1. NiTiMoO6 in Pna2_1, no. 33: r2SCAN+U (remark: the magnetic order is undecided) net magnetic moment μ 0.22 Bohr magnetons per atom
2. ZrPS4Cl in P-1, no. 2: HSE06 calculated E_g 2.38 eV
3. Fr4SrCdPo4 in I222, no. 23: r2SCAN+rVV10 volume 52.3 Å³/atom
4. Cu2RuO3 in P-1, no. 2: r²SCAN ρ 6.73 g/cc, decomposition energy ΔE_d (compound minus competing phases) 72 meV atom⁻¹, cohesive energy (E_coh) 4.55 eV per atom, total DOS at the Fermi energy 0.09 per eV per atom